NaLaGa4 [P-6m2] was studied in r²SCAN, where its mean Bader basin volume V_Bader of Na equals 8.5 Å3, its mean Bader basin volume V_Bader of La equals 23.4 Å3 and its mean Bader basin volume V_Bader of Ga equals 23.8 Å3.
Within r²SCAN, Al2 La3 Y1 [#26] is found to have an average partial charge on lanthanum by Bader partitioning of 0.84 e, an average partial charge on yttrium by Bader partitioning of 1.09 e and an average partial charge on aluminum by Bader partitioning of -1.80 e.
Ac1 H6 Ru1 Tl1 [#156] was studied in r2SCAN with spin–orbit coupling, where its hole-band spin splitting equals 44 meV and its conduction-band spin splitting equals 29 meV.
Br4 Pb1 V1 [#12] was studied in r2SCAN+U+rVV10, where its in-plane hole effective mass m*h,∥ equals 2.5 m0, its effective hole mass for density of states calculations equals 3.5 m0, its valence-band effective DOS at 300 K equals 1.7e+20 per cm³, its energy offset ΔE to the next same-spin valence band equals 0.31 eV and its energy separation between the spin-up and spin-down valence-band maxima equals 0.92 eV.
Within r²SCAN, Au3 La1 Zn2 [#63] is found to have an ε′(633 nm) of -5.9 and an ε2 at 633 nm of 18.
Within r²SCAN, Fe1 Si2 Zr6 [#189] is found to have a mass density of 6.24 g/cc.
Within r²SCAN, Mg16CrAl12 [R3m] is found to have a principal EFG component Vzz at the Cr site of 0.80 ×10²¹ V/m², a Cr-site field-gradient asymmetry parameter of 0.07, a magnitude of CQ(Cr) of 2.90 MHz and a highest nuclear quadrupole resonance frequency of chromium of 1.45 MHz.
C1 Sb1 Sc1 Y2 [#123] was studied in r²SCAN, where its nearest-neighbour Sc–C distance equals 2.27 Å, its nearest-neighbour Y–C distance equals 2.44 Å and its nearest-neighbour Y–Sb distance equals 3.33 Å.
Within r2SCAN+rVV10, I4 In1 Tl1 Zn1 [#11] is found to have a computed bandgap of 2.67 eV.
Ca1 La1 Pd1 Si2 [#12] was studied in r²SCAN, where its ρλ product along the least favorable axis equals 40.6 ×10⁻¹⁶ Ω m².
Ca3Au2Ga4 [C2/m] was studied in r²SCAN, where its mean Bader basin volume V_Bader of Ca equals 13.7 Å3, its mean Bader basin volume V_Bader of Au equals 30.6 Å3 and its mean Bader basin volume V_Bader of Ga equals 22.8 Å3.
Within r²SCAN, La3 O3 S1 [#148] is found to have a compression modulus of 90 GPa.
Within r2SCAN+rVV10, Ba1 Nb1 Rb1 S4 [#11] is found to have a compression modulus of 18 GPa.
Ti6Fe5Pt [Cmmm] was studied in r²SCAN, where its computed band gap with SOC equals 0.00 eV.
TaW5Mo2 [Pbam] was studied in r²SCAN, where its ε2^inter(3 eV) equals 22 and its ε2^inter(5 eV) equals 23.
Al10 Pd2 Sr1 [#63] was studied in r²SCAN, where its average partial charge on strontium by Bader partitioning equals 1.24 e, its average partial charge on palladium by Bader partitioning equals -2.81 e and its average partial charge on aluminum by Bader partitioning equals 0.44 e.